Simulation summary

HgCdS$_{2}$ (P$\bar{4}$m2) | LDA | ΔH$_{mix}$ relative to HgS (F$\bar{4}$3m) and CdS (F$\bar{4}$3m) 4.054 meV per atom